With r2SCAN + transition-state theory with a kT/h prefactor, we obtain for a Ga dangling bond (backed by three N) near the interface of SiO2 on the polar faces of Al0.25Ga0.75N (0.6 Å into the Al0.25Ga0.75N from interface 1, the metal face, (0001), of Al0.25Ga0.75N against SiO2, total charge 0, reaction: among the atoms of Ga-Cl + H2O, a step that breaks Al-Cl and forms Al-O) (remark: one path at one site in one model; a more direct path may be much lower; may include a change elsewhere in the stack; not checked against measurements) a decimal log of the backward reaction rate in 1/s at 125 °C of -10.6 and a decimal log of the backward reaction rate in 1/s at 400 °C of -0.8.